DFT results

crystal & symmetry & method & volume [Å3/atom] \\
\hline
Ti2WTl & Fm-3m, cubic & r²SCAN & 17.3 \\
TbFe6Sn4 & R-3m, rhombohedral & r²SCAN & 16.9 \\
Mg4B6O13 & I-43m, cubic & r²SCAN & 9.1 \\
Y2W3O12 (yttrium tungstate) & C2/c, monoclinic & r2SCAN0 & 17.4 \\